DFT results

| Compound | Space group | Case | Functional | Remark | Reciprocal of the direction-averaged inverse hole effective mass [m_0] |
|---|---|---|---|---|---|
| Pb3CdSe2Te2 | R-3m | - | DFT (PBEsol) | - | 0.401 |
| Sn3Br4I2 | P-3m1 | -2% biaxial strain in the (0001) plane | r2SCAN meta-GGA | - | 1.272 |
| 3R-CuInO₂ | - | shear strain of +3% between the [11̄00] and [112̄0] directions | r2SCAN+D3(BJ)+SOC | doubtful | 2.627 |
| Tl₂H₄AsPO₈ | C2, no. 5 | - | DFT (PBEsol) | - | 2.511 |
| CS₂ | Pbcn, no. 60 | - | r2SCAN+D3(BJ) | - | 1.198 |
| Sn₄AtI₇ | Cm, no. 8 | at the lattice parameters of Pb₄AtI₇ | r2SCAN+rVV10 | - | 1.229 |
| MgAl₂GeN₄ | I4̄2m, no. 121 | - | mBJ | doubtful | 0.922 |
| C₆H₁₆O₄P₂ | P1̄, no. 2 | at 4 gigapascals | optPBE-vdW | doubtful | 1.331 |
| AgAu₃Al₄O₈ | R3̄m, no. 166 | - | AM05 | - | 0.389 |
| C₆H₄N₂O | P2₁/c, no. 14 | at 1 gigapascals | r2SCAN+D3(BJ) | doubtful | 3.892 |
| MgSiCl6 | R-3 | - | DFT (PBEsol) | - | 0.953 |
| C₄₀H₄₂ | P1̄, no. 2 | at 1 gigapascals | r2SCAN+D3(BJ) | doubtful | 2.850 |